{"formula": "N adatom on Ir(111) precovered with 3.9 N atoms per nm²", "case": "1.03 nm² cell", "xc": "rev-vdW-DF2", "d(N_ads–Ir_surf), shortest [Å]": 1.96}